| Compound | Space group | Method | Result |
|---|---|---|---|
| Y₄Ni₂SnGe₄ | C2/m | DFT (r2SCAN) | interband imaginary permittivity ε″ at 3 eV 15; interband imaginary permittivity ε″ at 5 eV 8.5 |
| Bi₂InO₆ | P321 | DFT (r2SCAN) | interband imaginary permittivity ε″ at 0.5 eV 1.4; interband imaginary permittivity ε″ at 0.75 eV 0.17; interband imaginary permittivity ε″ at 1 eV 0.08; interband imaginary permittivity ε″ at 1.25 eV 0.32; interband imaginary permittivity ε″ at 1.5 eV 1.7; interband imaginary permittivity ε″ at 2 eV 4.5 |